Computed values

Formula & Symmetry & Case & Theory & Result \\
\hline
bismuth oxide iodate & Pca2$_1$ & chlorine atom occupying an oxygen lattice site, site 4a at 0.15 0.7 0.23 & HSE06 & transition level above valence band (+1/-1) 2.57 eV; transition level below conduction band (+1/-1) 0.97 eV \\
AlCu$_2$GaTe$_4$ & I-4 & nitrogen atom occupying a tellurium lattice site & HSE06 & transition level above valence band (0/-1) 0.04 eV; transition level below conduction band (0/-1) 1.55 eV \\